Simulation summary

At the r2SCAN+SOC level, WIr (space group P4/mmm) shows a density of states within about 0.2 eV of the Fermi energy of 0.415 states/eV per atom and an avg. Fermi velocity v_F of 7.945 10⁵ m/s.

At the r2SCAN+rVV10 level, Ru4Rh5 (space group I4/mmm) (remark: doubtful: it includes the strain energy of another functional's geometry) shows an E_f of 0.0 eV atom⁻¹.

According to TASK, the (100) surface plane of Zr2ZnAl (space group I4/mmm) (film thickness 4.3 Å) has a work function of 3.2 eV.

At the r²SCAN level, neutral Vac_Cd (next to 1 S and 3 Se) in ordered Mg0.4Cd0.6S0.2Se0.8 (space group Imm2) (30-atom supercell) shows a total spin moment m_s of the cell of 2 μ_B and a max. atomic spin moment m_s of 0.341 μ_B.

According to PET-OMat-S (machine-learned potential), P_Se (site 2 of 2) in V2CrS4Se2 (space group P3m1) (substituted fraction x = 1/8) (remark: doubtful: it includes the strain energy of another functional's geometry) has a ΔE_sub of 1.0 eV.

At the r²SCAN level, neutral Vac_Ge in Sc2GeSe (space group R-3m) (28-atom supercell) shows an average outward breathing displacement of the defect's nearest neighbours of 0.070 angstrom and a maximum host-atom displacement of 0.073 angstrom.

At the SevenNet-0 (machine-learned potential) level, neutral Ge_S (site 1 of 2) in La4GeAsS2 (space group P2/m) (32-atom simulation cell, with respect to the elemental phases) shows an E_form of 2.9 eV.

According to PBEsol, Cd_Au in Sc3NiAu2 (space group P4/mmm) (substituted fraction x = 1/8) has a density of states within about 0.4 eV of the Fermi energy of 0.798 states/eV per atom.

According to PBEsol, LiBaBi (space group P4/nmm) has a lowest zone-center optical phonon frequency (negative if imaginary) of 51.38 cm^-1.

At the r²SCAN level, neutral Vac_Ru in CrRuFeGe (space group R3m) (32-atom supercell) (remark: doubtful: the cell isn't fully relaxed) shows a total spin moment m_s of the cell of 0.829 μ_B and a max. atomic spin moment m_s of 3.080 μ_B.

At the PBEsol level, the (10-11) surface of MgFe6Ge4 (space group R-3m) (8.4 Å film) shows a mean nearest-neighbor separation of 2.414 angstrom, a slab thickness between the outermost nuclei of 8.051 angstrom and a smallest interatomic separation of 2.289 angstrom.

At the r2SCAN-L level, Zr3Pd5 (space group P4/mmm) shows a density of states within about 0.2 eV of the Fermi energy of 0.556 states/eV per atom.

According to PET-OMAD-S (machine-learned potential), neutral Vac_Zr in LaZrAs (space group P4/nmm) (24-atom simulation cell, with respect to the elemental phases) has an E_form of 1.3 eV.

At the WC level, PdIn2 (space group I4/mcm) shows a density of states within about 0.4 eV of the Fermi energy of 0.420 states/eV per atom.

According to HSEsol, Si_Sb in Pd2InSb (space group P-6m2) (substituted fraction x = 1/8) has a density of states within about 0.4 eV of the Fermi energy of 0.382 states/eV per atom.

According to LDA, ordered YMo0.5W0.5As3 (space group Pm) (remark: doubtful: it includes the strain energy of another functional's geometry) has an E_f of -0.1 eV atom⁻¹.

According to HISS, the (001) surface plane of Fe2Ge (space group I4/mmm) (film thickness 11.6 Å) has a density of states within about 0.2 eV of the Fermi energy of 0.250 states/eV per atom, a spin polarisation near the Fermi level of -29.07 % and a max. atomic spin moment m_s of 3.076 μ_B.

According to HSE06, Lu substituting for Sb (site 1 of 2) in hexagonal GeSb4Te7 (space group P-3m1) (1 in 12) has a theoretical largest spacing between adjacent energy levels near the Fermi level of 0.750 eV and a theoretical E_LUMO − E_HOMO of 0.750 eV. When GeSb4Te7 (amorphous) is measured, the optical gap is 0.5 eV (film, optical transmission).

According to r²SCAN, the (10-10) surface of VIrGa (space group P-62m) (12.4 Å film) has a mean nearest-neighbor separation of 2.514 angstrom, a slab thickness between the outermost nuclei of 10.66 angstrom and a smallest interatomic separation of 2.431 angstrom.

At the GAM level, Sr5Ta4O15 (space group P-3m1) shows a hole effective mass m_h* harmonically averaged over directions of 1.542 m0.

According to sX-LDA, a neutral H interstitial in K3NiO2 (space group P41212) (24-atom cell) (remark: doubtful) has a theoretical largest spacing between adjacent energy levels near the Fermi level of 1.297 eV.

At the HSE06 level, Cs2Pt3Te4 (space group Fmmm) shows a theoretical band gap of 1.7 eV.

According to HSE06, AgPd2AuO4 (space group P2/m) has a theoretical largest spacing between adjacent energy levels near the Fermi level of 0.588 eV and a theoretical E_LUMO − E_HOMO of 0.588 eV.

According to SCAN+rVV10, neutral Vac_C in Hf3GaC (space group Cmcm) (30-atom supercell) has a density of states within about 0.4 eV of the Fermi energy of 0.583 states/eV per atom.

At the BEEF-vdW level, a neutral Pt-on-Ca antisite in CaPtAl (space group Pbcm) (24-atom cell, from the pure elements) (remark: doubtful: it includes the strain energy of another functional's geometry) shows an E_form of 0.7 eV.

According to HSE06, Bi substituting for Mg in orthorhombic MgGeN2 (space group Pna21) (1 in 8) has a ΔE_sub of 6.5 eV.

At the r2SCAN+SOC level, the (110) surface of Ca3Y (space group P4/nmm) (8.0 Å film) shows a work function of 2.8 eV.

At the r²SCAN level, Zn_Mg in MgLaSn2 (space group I-42m) (substituted fraction x = 1/8) shows a ΔE_sub of 0.6 eV.

According to PBEsol, the (010) surface of Y6SbTe3S2 (space group C2/m) (18.5 Å film) has a density of states within about 0.2 eV of the Fermi energy of 0.521 states/eV per atom.

At the PBEsol+DMFT level, neutral Vac_N (site 7 of 8) in HfTa2Nb5N8 (space group P1) (32-atom supercell) shows a maximum dynamically screened moment of a d shell in the paramagnetic state of 0.111 μ_B and a largest instantaneous d-electron local moment of 1.614 μ_B.

According to r2SCAN+D3(BJ), In3Al2Sb5 (space group I-4m2) has a volume of 32 Å^3/atom.

At the HSE12s level, Pb_Si (9-fold site) in diplatinum silicide (space group P31m) (substituted fraction x = 1/9) shows a density of states within about 0.4 eV of the Fermi energy of 0.140 states/eV per atom.